DFT results

SevenNet-l3i5 (machine-learned potential) run on MgCd2Hf3N6 [P31m] finished: VRH shear modulus G = 51.22 GPa, modulus of elasticity (Hill average) = 139.4 GPa, highest zone-center phonon frequency of the computed cell = 633.9 cm⁻¹, ΔH_mix relative to MgHfN2 (P3m1) and CdHfN2 (P3m1) = 6.487 meV/atom, polycrystalline Poisson's ratio ν (Hill average) = 0.361, polycrystalline P-wave velocity = 5.118 km/s
GAM run on CsAgPbF6 [P312] finished: VRH shear modulus G = 6.14 GPa, modulus of elasticity (Hill average) = 16.67 GPa, elastic constant C11 = 34.82 GPa, elastic constant C12 = 24.94 GPa
EAM (force field) run on Co2PdNi [P3m1] finished: VRH shear modulus G = 57.77 GPa, modulus of elasticity (Hill average) = 155.4 GPa, elastic constant C11 = 250.3 GPa, elastic constant C12 = 144.6 GPa, elastic constant C13 = 108.2 GPa, elastic constant C33 = 277.4 GPa
SevenNet-0 (machine-learned potential) run on Y6AsN2S2 [C2/m] finished: VRH shear modulus G = 39.49 GPa, modulus of elasticity (Hill average) = 101.5 GPa, polycrystalline Poisson's ratio ν (Hill average) = 0.284, polycrystalline P-wave velocity = 5.059 km/s, isotropic aggregate VS = 2.777 km/s, elastic Debye temperature θD = 336.0 K
GGA-PBEsol run on BaSiTe3 [P-1] finished: VRH shear modulus G = 9.24 GPa, modulus of elasticity (Hill average) = 23.53 GPa, polycrystalline Poisson's ratio ν (Hill average) = 0.273, polycrystalline P-wave velocity = 2.381 km/s, isotropic aggregate VS = 1.330 km/s
PET-OMat-S (machine-learned potential) run on CdSiPAs [Cc] finished: VRH shear modulus G = 34.23 GPa, modulus of elasticity (Hill average) = 87.47 GPa, polycrystalline Poisson's ratio ν (Hill average) = 0.278, polycrystalline P-wave velocity = 5.018 km/s, isotropic aggregate VS = 2.784 km/s, elastic Debye temperature θD = 323.9 K
SevenNet-l3i5 (machine-learned potential) run on YGaCu2O4 [Imm2] finished: VRH shear modulus G = 41.05 GPa, modulus of elasticity (Hill average) = 111.2 GPa, highest zone-center phonon frequency of the computed cell = 707.5 cm⁻¹, ΔH_mix relative to YCuO2 (P63/mmc) and GaCuO2 (P63/mmc) = 68.43 meV/atom, polycrystalline Poisson's ratio ν (Hill average) = 0.354, polycrystalline P-wave velocity = 5.809 km/s
PET-OMat-S+D3(BJ) (machine-learned potential) run on Cd8Mg2SeSTe8 [P1] finished: VRH shear modulus G = 12.61 GPa, modulus of elasticity (Hill average) = 34.35 GPa, highest zone-center phonon frequency of the computed cell = 331.6 cm⁻¹, ΔH_mix relative to Cd4MgSTe4 (Cm) and Cd4MgSeTe4 (Cm) = 0.092 meV/atom, polycrystalline Poisson's ratio ν (Hill average) = 0.362, polycrystalline P-wave velocity = 3.310 km/s
PET-MAD-S 1.6 (machine-learned potential) run on Zr6Mo3W [Amm2] finished: VRH shear modulus G = 10.37 GPa, modulus of elasticity (Hill average) = 29.99 GPa, highest zone-center phonon frequency of the computed cell = 192.0 cm⁻¹, ΔH_mix relative to Zr3W2 (I4/mmm) and Zr3Mo2 (I4/mmm) = 2.741 meV/atom, polycrystalline Poisson's ratio ν (Hill average) = 0.446, polycrystalline P-wave velocity = 3.542 km/s
GGA-PBEsol run on La2YIn3Se6 [C2/m] finished: VRH shear modulus G = 21.12 GPa, modulus of elasticity (Hill average) = 53.77 GPa, ΔH_mix relative to YInSe2 (R-3m) and LaInSe2 (R-3m) = 3.499 meV/atom, polycrystalline Poisson's ratio ν (Hill average) = 0.273, polycrystalline P-wave velocity = 3.471 km/s, isotropic aggregate VS = 1.940 km/s
PET-OMAD-S (machine-learned potential) run on Cs2TeCl4Br2 [I4/mmm] finished: VRH shear modulus G = 5.79 GPa, modulus of elasticity (Hill average) = 14.56 GPa, elastic constant C11 = 18.77 GPa, elastic constant C12 = 4.72 GPa, elastic constant C13 = 7.09 GPa, elastic constant C33 = 15.12 GPa
EAM (force field) run on Fe3Co4Pd3 [P3m1] finished: VRH shear modulus G = 49.50 GPa, modulus of elasticity (Hill average) = 134.0 GPa, elastic constant C11 = 232.2 GPa, elastic constant C12 = 142.7 GPa, elastic constant C13 = 97.84 GPa, elastic constant C33 = 238.7 GPa
PET-OMat-S (machine-learned potential) run on Zr6IrSb2 [P-62m] finished: VRH shear modulus G = 50.94 GPa, modulus of elasticity (Hill average) = 132.6 GPa, elastic constant C11 = 177.6 GPa, elastic constant C12 = 86.33 GPa, elastic constant C13 = 79.81 GPa, elastic constant C33 = 158.4 GPa
MACE-MPA-0 (machine-learned potential) run on ScCoGe [P-62m] finished: VRH shear modulus G = 60.03 GPa, modulus of elasticity (Hill average) = 155.7 GPa, elastic constant C11 = 193.8 GPa, elastic constant C12 = 88.05 GPa, elastic constant C13 = 102.7 GPa, elastic constant C33 = 174.3 GPa
PET-OMat-S (machine-learned potential) run on Hf3TiMo8 [P-4m2] finished: VRH shear modulus G = 59.72 GPa, modulus of elasticity (Hill average) = 162.7 GPa, elastic constant C11 = 281.2 GPa, elastic constant C12 = 144.5 GPa, elastic constant C13 = 164.1 GPa, elastic constant C33 = 261.8 GPa
SevenNet-0 (machine-learned potential) run on NiSi [Pmmn] (remark: doubtful: it relaxed to a cell whose proportions differ from the given one's by over 8%) finished: VRH shear modulus G = 31.95 GPa, modulus of elasticity (Hill average) = 90.20 GPa, elastic constant C11 = 164.6 GPa, elastic constant C12 = 161.5 GPa, elastic constant C13 = 145.2 GPa, elastic constant C33 = 376.4 GPa [experimental value: NiSi (Pnma): Young's modulus 132 GPa (average in polycrystalline thin film)]